The (010) surface of Ga2Al2P3As (space group Cm) (9.8 Å film) was studied in DFT-PBEsol, where its conduction band minimum below the vacuum level equals 4.43 eV.
Within DFT-r2SCAN, the (010) surface of AlBNAs (space group Cm) (6.6 Å film) is found to have a conduction band minimum below the vacuum level of 3.90 eV.
The (010) surface of α-lead difluoride (7.7 Å thick film) was studied in DFT-r2SCAN, where its conduction band minimum below the vacuum level equals 1.97 eV.
A free-standing 2D crystal of bulk Janus 3R-MoSSe (number of layers: 1) was studied in HSEsol (remark: doubtful), where its conduction band minimum below the vacuum level equals 4.28 eV.
The (110) surface of zinc-blende AlP (space group F-43m) (13.6 Å film) was studied in DFT-PBE, where its conduction band minimum below the vacuum level equals 4.62 eV.
Within PBE+D3(BJ), the (100) surface of tetragonal Ga3In2PAs4 (space group I-4m2) (8.2 Å thick film) is found to have a conduction band minimum below the vacuum level of 3.91 eV.
A free-standing 2D crystal of GeBi2Te4 (+1% in-plane biaxial strain) was studied in vdW-DF-C09 (remark: doubtful), where its conduction band minimum below the vacuum level equals 4.98 eV.
A (10-10)-cut slab of gallium(III) antimonide (GaSb) (slab thickness of about 11 Å) was studied in DFT-PBEsol, where its conduction band minimum below the vacuum level equals 4.11 eV.
A sheet of 3R-MoSe2 (space group R3m) (2 layers) was studied in PBE+D3(BJ) (remark: doubtful), where its conduction band minimum below the vacuum level equals 3.88 eV.
Within DFT-HSE06, Sb substituting for Sn in a sheet of TiSn2S6 (1 in 6) is found to have a conduction band minimum below the vacuum level of 5.69 eV.
Within revPBE, the (100) surface of orthorhombic Hf3ZrO8 (space group Cmmm) (10.3 Å thick film) is found to have a conduction band minimum below the vacuum level of 4.08 eV.
Within r2SCAN+D3(BJ), a free-standing 2D crystal of rhombohedral dibismuth tritelluride (Bi2Te3) (space group R-3m) (2 layers thick) is found to have a conduction band minimum below the vacuum level of 4.31 eV. Experiment gives Bi2Te3 (R-3m) an electron affinity of 5.2 eV.
A sheet of BiSbSe3 (space group R3m) (3 layers) was studied in PBE+D3(BJ) (remark: doubtful), where its conduction band minimum below the vacuum level equals 5.08 eV.
A sheet of WMoTe4 (space group Pmma) (1 layer) was studied in DFT-PBE, where its conduction band minimum below the vacuum level equals 3.66 eV.
The (100) surface of tetragonal hafnium zirconate (HfZrO4) (space group I-4m2) (8.0 Å thick film) was studied in r2SCAN+SOC, where its conduction band minimum below the vacuum level equals 2.52 eV.
The (110) surface of θ-Al2O3 (space group C2/m) (5.7 Å film) was studied in DFT-PBE, where its conduction band minimum below the vacuum level equals 3.29 eV. As measured, Al2O3 (phase not stated) has an electron affinity of 1.92 eV.